{"formula": "Al4 Ru5 W1", "sg": "P4/mmm, tetragonal", "xc": "TM", "theoretical energy gap [eV]": 0.00}
{"formula": "BaSrY2O5", "sg": "P1", "xc": "TM", "theoretical energy gap [eV]": 3.11}